First-principles data

Crystal & Symmetry & Case & Theory & Remark & Distance between Pd and its nearest neighbor B in the -1 charge state [angstrom] \\
\hline
monoclinic Al₇BN₈ & Cm & Pdᵢ center, ordered alloy & r²SCAN & this charge state isn't settled & 1.95 \\